r²SCAN gives an O atom (bonded to 3 Ga; 1.94 Å from the defect) at interstitial H (charge +1; as a hydroxyl; nearest metals Ga at 2.5 Å, Ga at 2.5 Å, Ga at 2.8 Å, Ga at 2.9 Å and Ga at 3.2 Å) in amorphous-phase Ga2O3 (remark: such values missed their lab check; a learned potential made the glass; includes a lasting rearrangement of the glass) a quadrupole coupling C_Q of ¹⁷O of 4.61 MHz and a field-gradient asymmetry η of 0.33.